First-principles data

Task: estimate the PBEsol result for hexagonal Cu6ZnGa (P-6m2).
Answer: density of electronic states g(E) within roughly 0.4 eV on either side of the Fermi level 0.293 states/eV per atom

Task: estimate the r2SCAN result for Si substituting for P (site 2 of 4) in Ga6AlP4As3 (Imm2) (1 in 8).
Answer: energy of substitution 1.86 eV

Task: estimate the rVV10 result for a sheet of Sc2O2ClBr (Pmm2) (2 layers).
Answer: calculated bandgap 3.09 eV

Task: estimate the r2SCAN+D3(BJ)-ATM+SOC result for the (110) face of cubic Y2ZnAl (Fm-3m) (10.0 Å thin film).
Answer: surface energy 1.33 J/m²

Q: What does PBEsol give for Ga substituting for Si in tetragonal SiS2 (I-42d) (1 in 8) (remark: doubtful: the moment doesn't fit the electron count, so bands are partly filled on this k-mesh)?
A: The calculated largest energy gap near the Fermi level is 2.813 eV and the calculated E_LUMO − E_HOMO is 0.000 eV.

Task: estimate the LDA result for the (10-10) surface of CoCuSn2 (P-3m1) (10.3 Å film).
Answer: density of electronic states g(E) within roughly 0.2 eV on either side of the Fermi level 0.772 states/eV per atom

Q: What does r2SCAN+SOC give for HfNbN2 (Pbcm) (remark: doubtful: it includes the strain energy of another functional's geometry)?
A: The E_form is -1.57 eV/atom.

Task: estimate the PBEsol result for the (110) face of tetragonal HfPdNi (I4mm) (9.3 Å thin film).
Answer: surface energy 1.79 J/m²

Q: What does LDA give for the (110) face of tetragonal aluminium monoxycarbide (Al2CO) (I-42d) (6.2 Å thin film)?
A: The IP is 5.49 eV.

Q: What does HSE06 give for Cr substituting for Fe in H4FeO2Br2 (C2/m) (1 in 5)?
A: The calculated E_LUMO − E_HOMO is 2.589 eV, the net spin magnetic moment per cell is 20 μB and the maximum spin magnetic moment on a single atom is 3.546 μB.

Task: estimate the r2SCAN result for the (110) face of cubic CoCuAl2 (Fm-3m) (8.2 Å thin film).
Answer: surface energy 1.58 J/m²

Q: What does PBEsol+DMFT give for the (110) surface of MnRuCoGa (F-43m) (6.1 Å film)?
A: The calculated bandgap is 0.00 eV.

Q: What does PET-OMat-S (machine-learned potential) give for tetragonal V2In (I4/mmm)?
A: The bulk modulus K is 127 GPa.

Task: estimate the SOGGA result for a Bi_{Ru} center in hexagonal Ba3ZrRu2O9 (P63/mmc) (1 in every 4 substituted) (remark: doubtful: it includes the strain energy of another functional's geometry).
Answer: energy of substitution 1.28 eV

Q: What does PET-OMat-S (machine-learned potential) give for an Au_{Ge} center in tetragonal Hf3Ge2 (P4/mbm) (1 in every 12 substituted)?
A: The energy of substitution is 1.06 eV.

Q: What does HSE12s give for the (100) face of tetragonal MgCd4S3Te2 (I-4m2) (4.3 Å thin film)?
A: The E_vac − E_CBM is 3.54 eV.

Q: What does PET-OMAD-S (machine-learned potential) give for a Sb_{Sc}^{×} center (13-fold site) in monoclinic Sc4CoSb (C2/c) (24-atom host supercell, chemical potentials taken from the elemental phases)?
A: The formation enthalpy is -1.54 eV.

Q: What does HSE06 give for a v_{N}^{×} center (site 2 of 3) in monoclinic Hf2Mo4CN5 (C2) (36-atom supercell)?
A: The density of electronic states g(E) within roughly 0.4 eV on either side of the Fermi level is 0.289 states/eV per atom.

Task: estimate the HSEsol result for a neutral Cu-on-Sc antisite in CaSc2Cu9 (C2/m) (36-atom cell) (remark: doubtful: the k-mesh, or the interpolation on it, may be too coarse).
Answer: density of electronic states g(E) within roughly 0.4 eV on either side of the Fermi level 0.425 states/eV per atom

Q: What does PET-MAD-S 1.6 (machine-learned potential) give for monoclinic Al3Ga2N3As2 (C2)?
A: The volume per atom is 14.7 Å³/atom.

Q: What does HSE06 give for the (010) face of monoclinic Mg2Cd3Se2Te3 (Cm) (6.7 Å thin film)?
A: The calculated bandgap is 2.66 eV.

Task: estimate the r2SCAN result for a Bi_{S} center (4-fold site) in orthorhombic Li5PS4Cl2 (Amm2) (dopant: Bi, 25%) (remark: doubtful).
Answer: net spin magnetic moment per cell 1 μB

Task: estimate the r2SCAN+SOC result for a neutral Ag vacancy in Ag4SnBi (F-43m) (24-atom cell).
Answer: density of electronic states g(E) within roughly 0.4 eV on either side of the Fermi level 0.356 states/eV per atom

Task: estimate the LDA result for the (10-10) face of rhombohedral Ti5Si (R32) (4.3 Å thin film).
Answer: density of electronic states g(E) within roughly 0.2 eV on either side of the Fermi level 1.309 states/eV per atom